At the HSE06 hybrid DFT level, Zr substituting for Hf in HfNiAuAl (space group P-3m1) (1 in 8) shows a density of states within about 0.4 eV of the Fermi level of 0.328 states/eV per atom.
According to HSE06 hybrid DFT, a (10-10)-oriented surface of hexagonal La2Cu3Al (space group #194) (9.6 Å film) has a density of states within about 0.2 eV of the Fermi level of 0.518 states/eV per atom.